DFT results

At the PBE+D3(BJ) level, a 2D sheet of Al2PbGeI2 [P3m1] (thickness of 2 layers) (remark: doubtful) shows a workfunction of 3.86 eV.

According to PW91, the B2 ScAg (110) surface [Pm-3m] (slab thickness = 12.0 Å) has a workfunction of 3.61 eV.